## atomic chlorine on the bare Ru(0001) surface, coverage 0.99 per nm²
vdW-DF2 results
remark: the same calculation in r2SCAN+rVV10 missed its lab check
E_ads (negative for stable adsorption): -3.39 eV
Ead referenced to 0.5 Cl2: -2.26 eV

## zinc oxide (ZnO), Cu–F complex (Cu_Zn–F_O), in its lowest form at each charge
HSE06 results
remark: not checked against measurements
minimum principal component of the elastic dipole tensor for q = 0 (positive = expansive): 3.7 eV
intermediate principal elastic dipole component, charge 0 (sign convention: positive = expansive): 6.1 eV
largest eigenvalue of the defect force-dipole tensor at charge 0 (positive when the defect expands the lattice): 6.2 eV

## zinc-blende BN, Na in an interstitial position (Na_i), with the pure elements as reservoirs
HSE06 results
remark: a lower state may be missing; not checked against measurements
formation energy ΔEf with the Fermi level at the center of the bandgap: 13.63 eV
defect charge state q (EF at midgap): 1 e
formation energy in the +1 charge state with the Fermi level at the valence band maximum: 10.73 eV
formation energy in the 0 charge state with the Fermi level at the valence band maximum: 15.49 eV

## bare TiN(100), reaction [C4H12NSi]* + Mo(NtBu)2(NMe2)2 → NMe2* + [C4H12NSi]Mo(NtBu)2(NMe2)* (Mo(NtBu)2(NMe2)2 = bis(tert-butylimido)bis(dimethylamido)molybdenum) at a full inhibitor layer of bis(dimethylamino)dimethylsilane (bound by SiMe2(NMe2)2 → SiC4H12N* + C2H6N*; 1.1 per nm²), 1.78 nm² cell
r2SCAN+rVV10 results
remark: its electronic state is in doubt
Bader charge of the reacting Ti atom at the transition state: 1.91 e
Bader charge of the reacting Mo atom at the transition state: 2.01 e

## beta-Si3N4 (P63/m), Y on Si's site, in its lowest form at each charge
r²SCAN results
remark: the supercell may bias an open shell's anisotropy; not checked against measurements
minimum principal component of the elastic dipole tensor for q = 0 (positive = expansive): 20.9 eV
intermediate principal elastic dipole component, charge 0 (sign convention: positive = expansive): 29.5 eV
largest eigenvalue of the defect force-dipole tensor at charge 0 (positive when the defect expands the lattice): 32.8 eV

## gallium nitride (GaN), Rh incorporated on the Ga sublattice (Rh_Ga), with the pure elements as reservoirs
rev-vdW-DF2 with HSE06 band edges results
remark: not checked against measurements
formation energy ΔEf with the Fermi level at the center of the bandgap: 4.79 eV
defect charge state q (EF at midgap): 1 e

## low-density amorphous structure of InGaZnO4 at 5.53 grams per cubic centimetre, In atom (with a share of the trapped electrons; neighbours O at 2.16, 2.23, 2.28 and 2.42 Å; nearest metal In at 2.86 Å; 3.99 Å from the defect) at interstitial H (charge -1; as a hydroxyl; nearest metals Zn at 2.5 Å, Zn at 2.5 Å, In at 2.6 Å, Ga at 2.7 Å and Ga at 2.9 Å)
HSE06 on r2SCAN geometries results
remark: such values missed their lab check, which had only other elements; a learned potential made the glass; metals trap two of the electrons, and in HSE06 such forms are almost never as stable as charge +1; the sign means little, as η is near 1
¹¹⁵In C_Q: 243 MHz
electric-field-gradient (EFG) asymmetry η: 0.94

## reaction SiF(NCO)(g) + e⁻ → Si(NCO)⁻(g) + F(g)
CCSD(T)//ωB97X-D3(BJ) results
remark: not checked against measurements
thermochemical threshold at 0 K: 5.06 eV

## the reaction MoO2Br2* → MoOBr2* + O* on Mo(110) precovered with 6.2 O per nm², 1.12 nm² cell
rev-vdW-DF2 results
remark: this method missed its lab check on clean surfaces' barriers; the layer rearranges into a higher form than its reference, and a lower one may exist
apparent activation energy relative to the gas-phase reactant: -3.68 eV
ΔΔE_TS (covered − clean, each vs. gas phase): 1.40 eV

## Al–amidinate cleavage on Al/Rh-terminated RhAl(110) (Al(CH3CH(CH2)CH3)2(Me-amd)* → Al(CH3CH(CH2)CH3)2* + Me-amd*), Me-amd: N,N'-dimethylacetamidinate
RPBE//rev-vdW-DF2 results
remark: this method puts whole depositions too far uphill
surface reaction energy ΔE, each adsorbate in its own cell: -0.52 eV

## TiRh3 (Pm-3m)
r²SCAN results
remark: not checked against measurements
ρ₀λ product (constant mean free path approximation): 7.11 ×10⁻¹⁶ Ω m²

## isolated H⁰–W⁰ atom pair, lowest electronic state found, head-on collision, by centre-of-mass energy
scalar-relativistic Hartree-Fock results
remark: not checked against measurements
classical turning point at 300 eV: 0.3691 angstrom
classical turning point at 1000 eV: 0.2223 angstrom
classical turning point at 3000 eV: 0.1287 angstrom

## isolated Al⁰–Ga⁰ atom pair, lowest electronic state found, the interaction energy over the bare nuclei's repulsion
scalar-relativistic r2SCAN results
remark: not checked against measurements
screening function Φ(R = 1.1 Å): 0.00785
screening function Φ(R = 1.2 Å): 0.00578
screening function Φ(R = 1.3 Å): 0.00425
screening function Φ(R = 1.4 Å): 0.00308
screening function Φ(R = 1.5 Å): 0.00215
screening function Φ(R = 1.6 Å): 0.00142

## SiCl4 on H-terminated Si0.5Ge0.5(100)-(2×1), with one H per dimer atom, coverage 0.82 per nm², intact
RPA+rSE@PBEsol//r2SCAN+rVV10 results
remark: not checked against measurements; one random arrangement of the alloy
E_ads (negative for stable adsorption): -0.35 eV

## amorphous Co65Al35, melt-quenched, begun with parallel moments
PBEsol results
remark: one sample is partly crystalline; a learned potential made the glass
min. Al–Al NN distance: 2.48 angstrom
minimum Al–Co interatomic distance: 2.26 angstrom
min. Co–Co NN distance: 2.16 angstrom

## reaction RhCl(PF3)2* + Si* → Rh(PF3)2* + SiCl* on Si-terminated MnP-type RhSi(011) (axes b < a < c)
rev-vdW-DF2 results
remark: this method missed its lab check; a lower minimum lies just before the saddle
Ea relative to separately adsorbed reactants: 0.36 eV

## Si(100) 2×1 with both atoms of every dimer bearing one H, etch step (*Si)2(*SiH)SiH + H2O(g) + H2O(g) → (*Si)2SiH(OH) + *SiH2 + H2O(g) (H2O breaking the Si-Si dimer bond, with a second H2O as the proton's relay), 1.18 nm² cell
transition-state theory on r2SCAN+rVV10 results
remark: this method missed its lab check on barriers
log10 of the rate constant (s⁻¹) from the adsorbed state at 25 °C: -8.4
log10 of the rate constant (s⁻¹) from the adsorbed state at 250 °C: -0.6
log10 of the rate constant (s⁻¹) from the adsorbed state at 600 °C: 3.4

## zirconium palladium antimonide (ZrPdSb) (#62), r2SCAN structure, axes b < a < c
LAK results
ballistic conductance per unit area across the (111) plane: 0.259 ×10¹⁵ S/m²

## ZrCl4 adsorbed on monolayer WS2 (freestanding), coverage 0.72 per nm², intact
rev-vdW-DF2//r2SCAN+rVV10 results
remark: not checked against measurements
E_ads (negative for stable adsorption): -0.42 eV

## loss of one H atom from adsorbed WHBr4 to the W(110) surface, leaving WBr4* and H*
harmonic transition-state theory on r2SCAN+rVV10//rev-vdW-DF2 results
remark: the same calculation in rev-vdW-DF2 missed its lab check on barriers; only an estimate, as no saddle converged; a reactant or product has no intact minimum
base-10 logarithm of the per-site reverse rate constant in s⁻¹ at 300 °C and unit coverages: 4.8

## manganese at the coincidence-lattice interface of copper (111) with the (0001) face of β-phase Si3N4, most stable interstitial site, one solute atom per 0.50 nm², matched at 9:1 surface cells, rotated by 0°, Si3N4 strained by -0.3% and -0.3%
r²SCAN results
remark: not checked against measurements; an idealized interface, with no sites tried inside the Si3N4
solute segregation energy, referenced to a substitutional site in bulk Cu (negative values favour segregation): 0.49 eV

## Si2=N• dangling bond near the Si3N4/Si(001) interface, 0.1 Å into the amorphous Si3N4 from interface 2
HSE06 results
remark: one site in one model; one charge is only metastable; the glass itself may hold the carrier; this method missed its lab check; includes rebonding
configuration coordinate displacement ΔQ for the +1/0 transition: 5.6 amu^½ Å

## amorphous In-Ga-Zn-O (In:Ga:Zn = 2:1:1), O atom (bonded to 3 In and 1 Zn; 3.32 Å from the defect) at an O vacancy holding one H (charge +1; as H on metal; the missing O was bonded to 1 Ga and 2 Zn; nearest metals Ga at 1.9 Å, Zn at 2.0 Å, Zn at 2.8 Å, Zn at 3.0 Å and Zn at 3.3 Å)
r²SCAN results
remark: not checked against measurements; a learned potential made the glass; without the cell's charged background, about 0.2 eV higher per unit of positive charge; with the core hole its sign may differ
initial-state O 1s binding energy relative to the average for oxygen in the defect-free film: -0.07 eV
defect-induced initial-state shift in the O 1s binding energy of the same atom: 0.18 eV

## gas-phase dissociation AlMe2(OH)⁺ → AlMe(OH)⁺ + CH3
ωB97M-V//ωB97X-D3(BJ) results
remark: not checked against measurements
E_diss at 0 K: 0.89 eV